crystal & case & functional & remark & result \\
\hline
defect-free single crystal of face-centered cubic Cu & T = 0 K, pulled ⊥ (513), fixed transverse lattice, no shear, minimal cell (no slip possible), σ > 0 in tension & RPBE & - & stress along the loading direction at 18% strain 15.6 GPa; stress along the loading direction at 21% strain 16.3 GPa; stress along the loading direction at 24% strain 16.8 GPa; stress along the loading direction at 27% strain 16.9 GPa; stress along the loading direction at 30% strain 16.9 GPa; stress along the loading direction at 30.75% strain 16.9 GPa \\
Ga in place of Al at a Σ5 symmetric tilt grain boundary in FCC Al (boundary plane (210), tilt axis [001]) & Ga at one atom per 0.18 nm² of GB, loading along the GB normal at 0 K, no Poisson relaxation, 32-site bicrystal cell, narrowest dimension 4.0 Å, GB separation 15 Å, strain from clean bicrystal length L$_0$, σ > 0 in tension & DFT-PBEsol & not fully relaxed & stress along the loading direction at 21% strain 5.8 GPa \\
O_i at the Σ9(114)[1$\bar{1}$0] STGB in bcc Mo & O at one atom per 0.21 nm² of GB, loading along the GB normal at 0 K, no Poisson relaxation, 36-site bicrystal cell, narrowest dimension 4.5 Å, GB separation 14 Å, strain from clean bicrystal length L$_0$, σ > 0 in tension & DFT (r2SCAN) & not fully relaxed & stress along the loading direction at 18% strain 14.0 GPa \\